DFT results

## AlBa₂O₄ (space group I4/mmm)
DFT-PBEsol results
C33: 158.5 GPa
C44: 39.01 GPa
ν (Hill average): 0.308
longitudinal wave velocity of the polycrystalline aggregate: 5.101 km/s
polycrystalline transverse sound velocity: 2.685 km/s
Debye temperature derived from elastic moduli: 368.4 K

## IrPt₃W₄ (space group Fmm2)
DFT-r2SCAN results
cell volume per atom: 15.2 Å^3/atom